the Hg3Se2Te2Zn (11-20) surface (R3m) (thickness t = 11.0 Å) was studied in MACE-MPA-0 (machine-learned potential), where its surface energy per unit area equals 0.05 J m-2.

the Mg2PbS3 (11-20) surface (P-3m1) (thickness t = 9.5 Å) was studied in r²SCAN, where its ionization potential (IP) equals 4.67 eV.